DFT results

r²SCAN molecular dynamics run on GaN (space group P63mc), recoiling Ga atom, wurtzite structure, bonded to 4 N, 192-atom cell at 0 K, kicked along [-0.7 1 -0.3 0.12], 50° from pointing at a bonded neighbour, on a line that passes 0.8 Å from the Ga atom 3.1 Å ahead, one trajectory after a recoil of 35.7 eV finished: number of vacant Ga sites left = 1, number of vacant N sites left = 0.00, number of atoms left out of place (interstitial, shifted or on another element's site) = 2, number of atoms that took a like atom's site = 0.00, final distance of the struck atom from its site = 3.9 Å